First-principles data

TiAlC2 in P4/mmm
functional: PET-OMat-S (machine-learned potential)
V/N: 10 Å³/atom

PbSTe in P6_3mc, using the SnSTe cell parameters
functional: rev-vdW-DF2
DOS within ~0.2 eV of E_F: 0.880 states/eV per atom

YAlO2S in P4mm
functional: HSE06+BSE
n_BSE(589 nm): 2.208

delafossite copper aluminum oxide in R-3m, +1% biaxial strain parallel to (10-10)
functional: r2SCAN+rVV10
strain energy E_s: 3.062 meV/atom
half-trace of the in-plane stress tensor (compression negative): 4.904 GPa

AgCuIn2S4 in I-42m
functional: r2SCAN meta-GGA
V/N: 23 Å³/atom

AuAg4 in I4/m, pressurized to 2.5 GPa
functional: DFT-LDA
theoretical bandgap energy: 0.0 eV

Al4NPSbAs in I-4
functional: HSE06 hybrid DFT
enthalpy of formation: -0.6 eV/atom

BSiAsN4 in R3
functional: DFT (PBEsol)
direction-averaged hole mass m_h (harmonic mean): 1.273 m₀
G_VRH: 62.13 GPa
isotropic Young's modulus in the Voigt–Reuss–Hill (VRH) scheme: 167.9 GPa
C11: 377.2 GPa
C12: 107.9 GPa

SrZnAgSn2 in I-4m2, using the SrMgAgSn2 cell parameters
functional: r2SCAN meta-GGA
out-of-plane (c-axis) ρλ product: 30.40 10⁻¹⁶ Ω m²

Hg6ZnS2Se5 in R3m, +1.12% shear strain between [0001] and [1-100]
functional: HSE06 hybrid DFT
strain energy E_s: 0.173 meV/atom
shear stress component: 0.179 GPa

KAgZn3O4 in Cm, +1.6% biaxial strain parallel to (010)
functional: DFT (PBEsol)
strain energy E_s: 3.151 meV/atom
half-trace of the in-plane stress tensor (compression negative): 2.325 GPa

HfNb2N3 in P-6m2
functional: HSE06 hybrid DFT
enthalpy of formation: -1.4 eV/atom

Mg2WO5 in Cmcm
functional: r2SCAN+D3(BJ)-ATM
direction-averaged hole mass m_h (harmonic mean): 1.783 m₀

Pb4GeS4Se in R3m
functional: HSE06 hybrid DFT
remark: without LO-TO splitting
highest Γ-point phonon frequency: 243 cm⁻¹

delafossite YCuO2 in R-3m, +0.8% biaxial strain parallel to (0001)
functional: DFT (PBEsol)
out-of-plane strain ε_⊥ for the (0001) orientation: -0.524 %

BeCd3S4 in I-42m
functional: DFT (PBEsol)
remark: without LO-TO splitting
highest Γ-point phonon frequency: 505 cm⁻¹

Mn2F3I in Cm
functional: rVV10
remark: not the ground state; without LO-TO splitting
highest Γ-point phonon frequency: 457 cm⁻¹

ordered Ca2Al1.5Ga0.5O5 in C2/m
functional: HSE06 hybrid DFT
V/N: 12 Å³/atom

ordered Cs0.5Rb0.5BiS2 in C2
functional: PET-OMat-S (machine-learned potential)
B_0: 13 GPa

SnZnSe2 in R3m, pressurized to 1 GPa
functional: r2SCAN+rVV10
lowest ω_opt(Γ) (< 0 if imaginary): 38.26 cm⁻¹

Ca3MgPAsI2 in Pm
functional: DFT (PBEsol)
lowest ω_opt(Γ) (< 0 if imaginary): 50.91 cm⁻¹
direction-averaged optical dielectric constant: 6.549
isotropically averaged refractive index n(λ → ∞): 2.559

In3Te4 in R-3m, [1-100] axis strained uniaxially by -0.75%
functional: BEEF-vdW
V/N: 33 Å³/atom

LiSr2BiO in P4/mmm
functional: WC
remark: doubtful: it includes the strain energy of another functional's geometry
enthalpy of formation: -1.6 eV/atom

Y2FeZnC in P4/mmm, [110] axis strained uniaxially by +2.4%
functional: vdW-DF3-opt1
V/N: 18 Å³/atom

gallium nitride in P4_2/mnm
functional: HSE06 hybrid DFT
theoretical smallest direct gap: 3.196 eV
expt.: GaN (P63mc): band gap = 3.39 eV (300 K)

PtLi2In in P4/mmm
functional: r2SCAN meta-GGA
V/N: 16 Å³/atom

Ti2HgI3Br in Cm
functional: rVV10
remark: doubtful: it includes the strain energy of another functional's geometry
enthalpy of formation: -0.9 eV/atom

Ni2CuSn in I4/mmm, -1% biaxial strain parallel to (001)
functional: r2SCAN meta-GGA
lattice parameter a: 3.819 Å
unit cell dimension c: 7.066 Å
ρ: 9.657 g/cc
average nearest-neighbor distance ⟨d_NN⟩: 2.601 Å
shortest Cu–neighbor distance in the first coordination shell: 2.601 Å
first-shell Cu bond distance (max.): 2.700 Å

BaSrPdAg in Amm2
functional: r2SCAN+SOC
DOS within ~0.2 eV of E_F: 0.493 states/eV per atom
Fermi velocity averaged over the Fermi surface: 5.117 10⁵ m/s

ZrW2Mo2C5 in P3m1
functional: PBEsol+DMFT
largest long-lived d-shell local moment in the paramagnetic state: 0.062 μB
largest instantaneous d-shell magnetic moment: 1.708 μB
mass enhancement m*/m: 1.018

Ta5V in P4/mmm, [110] axis strained uniaxially by +1.5%
functional: PET-OMat-S (machine-learned potential)
remark: without LO-TO splitting
highest Γ-point phonon frequency: 192 cm⁻¹

CsRhSe2 in R-3m
functional: DD-r2SCANH
theoretical smallest direct gap: 1.701 eV